Calculated properties

| formula | space group | case | functional | remark | substitution energy [eV] |
|---|---|---|---|---|---|
| CuInSTe | R3m, no. 160 | Pt-on-Cu substitution (Pt_Cu), 1/7 substitution | SevenNet-0 (machine-learned potential) | - | -0.21 |
| SnSi2Ge3 | P3m1, no. 156 | Ga-on-Si substitution (Ga_Si) (site 2 of 2), 1/8 substitution | PBEsol | doubtful: it includes the strain energy of another functional's geometry | -0.17 |